Simulation summary

1. Si(111), with one OH on each top Si atom, reaction O-H* + Ti(NMe2)4 → O-Ti(NMe2)3* + HNMe2 (first ligand exchange), 1.15 nm² cell: HSE06-D3(BJ)//r2SCAN+rVV10 (remark: r2SCAN+rVV10 missed its lab check on barriers; the saddle may be that of another motion) E_act, referenced to an intermediate 0.09 eV, energy of the activated complex with the isolated reactants taken as zero -0.77 eV, reverse activation barrier E_a,r with respect to the adsorbed products 0.94 eV, overall kinetic barrier (largest E_later − E_earlier over all pairs of states, counting desorption) 0.37 eV
2. H-covered Si0.5Ge0.5(100) surface (2×1, 1 H on each dimer atom), etch step (*Ge)2GeH2 → the surface without it + GeH2(g) (GeH2 leaving; once the site has reacted with 1 H2), A_cell = 1.22 nm²: rev-vdW-DF2//r2SCAN+rVV10 (remark: r2SCAN+rVV10 missed its lab check on barriers; no saddle was found; one random arrangement of the alloy) activation energy 3.45 eV
3. Si3N4(0001) (beta phase) with surface concentrations of 6.0 × 10¹⁴ F/cm² and 6.0 × 10¹⁴ NH/cm², ligand transfer F* + AlCl(CH3)2 → CH3* + AlFCl(CH3), which hands CH3 to a top Si atom (originally bonded to 3 N and 1 F), 1.50 nm² slab cell: HSE06-D3(BJ)//r2SCAN+rVV10 (remark: r2SCAN+rVV10 missed its lab check on barriers; a higher saddle may lie on the way) reaction barrier with respect to the adsorbed reactant 1.83 eV, relative energy of the transition state, with the separated reactants as zero 0.86 eV, reverse barrier height referenced to the adsorbed products 1.72 eV, overall barrier height with desorption, max(E_j − E_i) for state j after state i 1.83 eV
4. hydroxylated α-cristobalite SiO2(101) (single silanols, 4.9 OH/nm²), reaction O-H* + BCl3 + NMe3 → O-BCl2* + NMe3·HCl (first ligand exchange), A_cell = 1.63 nm²: HSE06-D3(BJ)//r2SCAN+rVV10 with a CCSD(T) cluster correction (remark: r2SCAN+rVV10 missed its lab check on barriers; a higher saddle may lie on the way; other bonds change too) ΔE‡ relative to the adsorbed reactants 1.00 eV, energy of the activated complex with the isolated reactants taken as zero -1.29 eV, ΔE‡_rev (from an intermediate) 1.63 eV, overall kinetic barrier (largest E_later − E_earlier over all pairs of states, counting desorption) 1.59 eV